DFT results

Q: What does HSE06 give for Al2MgTe4 in I-4?
A: The calculated energy band gap is 2.99 eV.

Q: What does r2SCAN+SOC give for ordered Ge0.5Si1.5C3 in Cm (at 10 gigapascals)?
A: The electronic DOS in a window of about ±0.2 eV centered on the Fermi energy is 0.139 states/eV per atom.